Simulation summary

## CaReF6 [R-3], -1% biaxial strain in the (11-20) plane
hybrid DFT (HSE06) results
lowest optical-branch frequency at the BZ center (negative for an imaginary mode): 21.42 cm-1

## Al$_6$Cu$_3$HfSc$_2$ [C2/m, No. 12]
DFT (r2SCAN) results
V/N: 16.0 Å³/atom